* zinc gallium aluminum oxide (Zn2GaAl3O8) in Cm, #8: PBEsol ΔEf -2.4 eV/atom
* calcium lanthanum platinum silicide (CaLa3Pt2Si2) in Cm, #8: r2SCAN ΔEf -1.0 eV/atom